In the lab, bulk CsSnS3 (triclinic, P-1) shows a band gap of 2.44 eV. When the (110) surface of CsSnS3 (space group P-1) (10.8 Å film) is calculated with HSE06, the calculated energy band gap is 3.06 eV. When Hf6Fe5Ni (space group Immm) is calculated with r²SCAN (remark: without LO-TO splitting), the maximum zone-center phonon frequency (no LO-TO splitting) is 240 cm^-1. When the (110) surface of MnCo4Ga5 (space group P4/mmm) (film 4.0 angstroms in thickness) is calculated with LDA, the magnetization M is 0.65 Bohr magnetons per atom. When a sheet of ZrSe2Cl2 (space group C2/m) (1 layer) is calculated with HSE12, the E_vac − E_VBM is 6.69 eV. We ran r²SCAN on SnGe2Si3N8 (space group Cc) and found that its static dielectric constant is 9.1. When the (010) surface of W4Ni3 (space group Cm) (film 6.6 angstroms in thickness) is calculated with SOGGA (remark: doubtful: it includes the strain energy of another functional's geometry), the γ_surf is 3.20 J m-2. We ran r²SCAN on Ti10Ge3Si3 (space group P-62m) and found that its density of states N(E) averaged over approximately E_F ± 0.4 eV is 0.652 states/eV per atom. When Y4In2O9 (space group Cm) is calculated with GGA-PBEsol (remark: doubtful: the cell and its end members may not have kept one structure), the E_mix (ref. Y2O3 and In2O3, both C2/m) is 31.67 meV atom⁻¹. We ran GGA-PBEsol on neutral V_{O} (3-fold site) in MgRh2BiO6 (space group R3) (supercell size: 40 atoms) (remark: doubtful: the average over energy may be far from the value at the Fermi level itself, and can even change the other way) and found that its density of states N(E) averaged over approximately E_F ± 0.4 eV is 0.352 states/eV per atom. We ran GGA-PBEsol on Mg2In6Ga (space group Immm) (remark: doubtful: the cell and its end members may not have kept one structure) and found that its E_mix (ref. Mg8Ga and In8Ga, both I4/mmm) is -41.63 meV atom⁻¹. We ran HSE06 on neutral Ni_{Ag} in AgNi2IO6 (space group R3) (supercell size: 40 atoms) (remark: doubtful) and found that its calculated widest gap in the density of states around E_F is 1.089 eV, its calculated occupied-unoccupied gap is 0.000 eV, its total spin magnetic moment of the cell is 9 Bohr magnetons and its largest local spin magnetic moment μ_spin is 1.724 Bohr magnetons. When Cd2Hg3Se2Te3 (space group Cm) is calculated with rMS-RPBEl, the calculated occupied-unoccupied gap is 0.000 eV.